diamond cubic Si in Fd-3m, nitrogen–carbon complex (N_i–C_Si), energetically preferred configuration in each charge state | r2SCAN | lowest principal value of the elastic dipole (positive if it expands the crystal) (charge -1, Fermi level at the valence band top) -15.2 eV | middle principal value of the elastic dipole (positive if it expands the crystal) (charge -1, Fermi level at the valence band top) -14.6 eV | highest principal value of the elastic dipole (positive if it expands the crystal) (charge -1, Fermi level at the valence band top) 2.9 eV
Si2N2O in Cmc21, vacancy of O, in its lowest form at each charge | HSE06 (remark: not checked against measurements) | lowest principal value of the elastic dipole (positive if it expands the crystal) (charge 0) -18.4 eV | middle principal value of the elastic dipole (positive if it expands the crystal) (charge 0) -5.9 eV | highest principal value of the elastic dipole (positive if it expands the crystal) (charge 0) -3.4 eV
hexagonal GaN, boron–boron complex (B_Ga–B_Ga), energetically preferred configuration in each charge state | r2SCAN (remark: not checked against measurements) | lowest principal value of the elastic dipole (positive if it expands the crystal) (charge +1, Fermi level at the valence band top) -29.8 eV | middle principal value of the elastic dipole (positive if it expands the crystal) (charge +1, Fermi level at the valence band top) -25.7 eV | highest principal value of the elastic dipole (positive if it expands the crystal) (charge +1, Fermi level at the valence band top) -13.4 eV
monoclinic HfO2, selenium-for-oxygen substitution, energetically preferred configuration in each charge state | DD-r²SCAN (remark: not checked against measurements) | lowest principal value of the elastic dipole (positive if it expands the crystal) (charge +2, Fermi level at the valence band top) 7.4 eV | middle principal value of the elastic dipole (positive if it expands the crystal) (charge +2, Fermi level at the valence band top) 13.7 eV | highest principal value of the elastic dipole (positive if it expands the crystal) (charge +2, Fermi level at the valence band top) 23.2 eV
w-AlN, vacancy–iron complex (V_Al–Fe_Al), lowest-energy structure on the migration pathway | r2SCAN (remark: a rival form or path lies close; the supercell may bias an open shell's anisotropy; not checked against measurements) | lowest principal value of the elastic dipole (positive if it expands the crystal) (charge -3, Fermi level at the valence band top) -10.7 eV | middle principal value of the elastic dipole (positive if it expands the crystal) (charge -3, Fermi level at the valence band top) 25.5 eV | highest principal value of the elastic dipole (positive if it expands the crystal) (charge -3, Fermi level at the valence band top) 25.6 eV
4H-SiC, molybdenum interstitial, energetically preferred configuration in each charge state | r2SCAN (remark: not checked against measurements) | lowest principal value of the elastic dipole (positive if it expands the crystal) (charge 0) 7.9 eV | middle principal value of the elastic dipole (positive if it expands the crystal) (charge 0) 27.4 eV | highest principal value of the elastic dipole (positive if it expands the crystal) (charge 0) 27.4 eV
bixbyite In2O3 in Ia-3, vacancy of In next to interstitial H, in its lowest form at each charge | HSE06 (remark: not checked against measurements) | lowest principal value of the elastic dipole (positive if it expands the crystal) (charge -2, Fermi level at the valence band top) 0.1 eV | middle principal value of the elastic dipole (positive if it expands the crystal) (charge -2, Fermi level at the valence band top) 5.0 eV | highest principal value of the elastic dipole (positive if it expands the crystal) (charge -2, Fermi level at the valence band top) 5.9 eV
InGaZnO4 in P2/m, nitrogen–lithium complex (N_O–Li_Zn), ordered cations, ground-state configuration in each charge state | HSE06 (remark: the supercell may bias an open shell's anisotropy; not checked against measurements) | lowest principal value of the elastic dipole (positive if it expands the crystal) (charge +3, Fermi level at the valence band top) 7.8 eV | middle principal value of the elastic dipole (positive if it expands the crystal) (charge +3, Fermi level at the valence band top) 12.5 eV | highest principal value of the elastic dipole (positive if it expands the crystal) (charge +3, Fermi level at the valence band top) 21.7 eV